Calculated properties

crystal  space group  theory  result
Rb$_2$PoBr$_6$  No. 87  SG4  c$_{33}$ 12.78 GPa; c$_{44}$ 2.76 GPa; isotropic Poisson ratio (VRH) 0.306; longitudinal sound velocity v$_l$ (polycrystalline) 1.648 km/s; aggregate shear-wave velocity V$_S$ 0.871 km/s; θ$_D$ from the mean sound velocity 87.13 K
RuRh2Al3  P4/mmm  HSE06 hybrid DFT  c$_{33}$ 411.3 GPa; c$_{44}$ 119.7 GPa; isotropic Poisson ratio (VRH) 0.256; longitudinal sound velocity v$_l$ (polycrystalline) 6.904 km/s; aggregate shear-wave velocity V$_S$ 3.956 km/s; θ$_D$ from the mean sound velocity 555.3 K
MoTaSe$_4$  No. 187  BEEF-vdW  c$_{33}$ 13.44 GPa; c$_{44}$ 3.47 GPa; isotropic Poisson ratio (VRH) 0.236
LaAsO4  I41/a  DFT (PBEsol)  c$_{33}$ 188.4 GPa; c$_{44}$ 54.71 GPa; isotropic Poisson ratio (VRH) 0.333; longitudinal sound velocity v$_l$ (polycrystalline) 5.946 km/s; aggregate shear-wave velocity V$_S$ 2.978 km/s; θ$_D$ from the mean sound velocity 421.1 K
Au$_5$Pt$_3$  No. 123  DFT (PBEsol)  c$_{33}$ 242.0 GPa; c$_{44}$ 54.35 GPa; isotropic Poisson ratio (VRH) 0.414; longitudinal sound velocity v$_l$ (polycrystalline) 3.634 km/s; aggregate shear-wave velocity V$_S$ 1.395 km/s; θ$_D$ from the mean sound velocity 186.1 K
TiRh$_2$Al$_3$  No. 123  DFT (PBEsol)  c$_{33}$ 203.7 GPa; c$_{44}$ 122.7 GPa; isotropic Poisson ratio (VRH) 0.268; longitudinal sound velocity v$_l$ (polycrystalline) 6.598 km/s; aggregate shear-wave velocity V$_S$ 3.713 km/s; θ$_D$ from the mean sound velocity 509.6 K
TiRhSn  No. 194  DFT (PBEsol)  c$_{33}$ 261.9 GPa; c$_{44}$ 31.84 GPa; ħω_p (directional average) 5.056 eV; basal-plane Drude plasma energy ħω_p 3.514 eV; Drude plasma energy ħω_p along the c axis 7.211 eV; directionally averaged resistivity–mean free path product 9.787 10⁻¹⁶ Ω m²
Cu$_8$Ga  No. 139  DFT (PBEsol)  c$_{33}$ 197.3 GPa; c$_{44}$ 83.18 GPa; isotropic Poisson ratio (VRH) 0.352; longitudinal sound velocity v$_l$ (polycrystalline) 5.025 km/s; aggregate shear-wave velocity V$_S$ 2.399 km/s; θ$_D$ from the mean sound velocity 354.6 K
CaMgPd6  P4/mmm  DFT (PBEsol)  c$_{33}$ 164.5 GPa; c$_{44}$ 64.54 GPa; isotropic Poisson ratio (VRH) 0.355; longitudinal sound velocity v$_l$ (polycrystalline) 4.527 km/s; aggregate shear-wave velocity V$_S$ 2.146 km/s; θ$_D$ from the mean sound velocity 286.7 K
BSi$_2$Bi  No. 122  r2SCAN meta-GGA  c$_{33}$ 138.8 GPa; c$_{44}$ 77.36 GPa; isotropic Poisson ratio (VRH) 0.221; longitudinal sound velocity v$_l$ (polycrystalline) 5.351 km/s; aggregate shear-wave velocity V$_S$ 3.202 km/s; θ$_D$ from the mean sound velocity 392.3 K
Cd$_2$Hg$_2$ZnS$_5$  No. 119  PBEsol0  c$_{33}$ 86.85 GPa; c$_{44}$ 29.75 GPa; isotropic Poisson ratio (VRH) 0.364; longitudinal sound velocity v$_l$ (polycrystalline) 4.023 km/s; aggregate shear-wave velocity V$_S$ 1.863 km/s; θ$_D$ from the mean sound velocity 217.9 K
LaCo$_2$Ga$_2$  No. 139  HSE06 hybrid DFT  c$_{33}$ 124.4 GPa; c$_{44}$ 42.65 GPa; isotropic Poisson ratio (VRH) 0.268; longitudinal sound velocity v$_l$ (polycrystalline) 4.638 km/s; aggregate shear-wave velocity V$_S$ 2.612 km/s; θ$_D$ from the mean sound velocity 335.2 K
W$_8$Pd  No. 139  r2SCAN meta-GGA  c$_{33}$ 467.2 GPa; c$_{44}$ 106.3 GPa; isotropic Poisson ratio (VRH) 0.345; longitudinal sound velocity v$_l$ (polycrystalline) 4.856 km/s; aggregate shear-wave velocity V$_S$ 2.363 km/s; θ$_D$ from the mean sound velocity 314.4 K
HfTi$_2$S$_2$Se$_4$  No. 156  rVV10  c$_{33}$ 42.79 GPa; c$_{44}$ 11.93 GPa; isotropic Poisson ratio (VRH) 0.243
Mg$_2$YSi$_2$  No. 123  DFT (PBEsol)  c$_{33}$ 176.2 GPa; c$_{44}$ 34.29 GPa; isotropic Poisson ratio (VRH) 0.253; longitudinal sound velocity v$_l$ (polycrystalline) 6.374 km/s; aggregate shear-wave velocity V$_S$ 3.667 km/s; θ$_D$ from the mean sound velocity 448.8 K
Cd$_4$MgS$_4$Te  No. 119  DFT (PBEsol)  c$_{33}$ 62.46 GPa; c$_{44}$ 22.41 GPa; isotropic Poisson ratio (VRH) 0.366; longitudinal sound velocity v$_l$ (polycrystalline) 4.060 km/s; aggregate shear-wave velocity V$_S$ 1.865 km/s; θ$_D$ from the mean sound velocity 211.4 K
Y3MoRu4  P4/mmm  DFT (PBEsol)  c$_{33}$ 223.8 GPa; c$_{44}$ 52.67 GPa; isotropic Poisson ratio (VRH) 0.333; longitudinal sound velocity v$_l$ (polycrystalline) 4.976 km/s; aggregate shear-wave velocity V$_S$ 2.487 km/s; θ$_D$ from the mean sound velocity 318.8 K
Na$_2$TlPS$_4$  No. 121  DFT (PBEsol)  c$_{33}$ 34.27 GPa; c$_{44}$ 4.95 GPa; isotropic Poisson ratio (VRH) 0.369; longitudinal sound velocity v$_l$ (polycrystalline) 3.233 km/s; aggregate shear-wave velocity V$_S$ 1.471 km/s; θ$_D$ from the mean sound velocity 170.7 K
B$_2$Cl$_3$I$_3$  No. 174  optPBE-vdW  c$_{33}$ 8.36 GPa; c$_{44}$ 1.49 GPa; isotropic Poisson ratio (VRH) 0.296
TiSnS$_2$Te$_2$  No. 156  optPBE-vdW  c$_{33}$ 26.03 GPa; c$_{44}$ 6.66 GPa; isotropic Poisson ratio (VRH) 0.275
TiRh$_2$Ge$_2$  No. 139  DFT (PBEsol)  c$_{33}$ 297.3 GPa; c$_{44}$ 17.71 GPa; isotropic Poisson ratio (VRH) 0.390; longitudinal sound velocity v$_l$ (polycrystalline) 5.179 km/s; aggregate shear-wave velocity V$_S$ 2.201 km/s; θ$_D$ from the mean sound velocity 296.1 K
Ag$_2$BC$_2$  No. 139  HSE12  c$_{33}$ 46.35 GPa; c$_{44}$ 5.44 GPa; isotropic Poisson ratio (VRH) 0.339
PbCd$_4$SeTe$_4$  No. 139  DFT (PBEsol)  c$_{33}$ 99.78 GPa; c$_{44}$ 17.83 GPa; isotropic Poisson ratio (VRH) 0.314; longitudinal sound velocity v$_l$ (polycrystalline) 3.352 km/s; aggregate shear-wave velocity V$_S$ 1.747 km/s; θ$_D$ from the mean sound velocity 193.5 K
ZrCo$_2$P$_2$  No. 164  HSE06 hybrid DFT  c$_{33}$ 322.1 GPa; c$_{44}$ 116.0 GPa; isotropic Poisson ratio (VRH) 0.297; longitudinal sound velocity v$_l$ (polycrystalline) 6.995 km/s; aggregate shear-wave velocity V$_S$ 3.760 km/s; θ$_D$ from the mean sound velocity 523.4 K